DFT results

| Formula | Symmetry | System | Functional | E_vac − E_VBM [eV] |
|---|---|---|---|---|
| NaAlI4 | I-4 | (100) facet, film thickness 7.1 Å | GGA-PBEsol | 6.54 |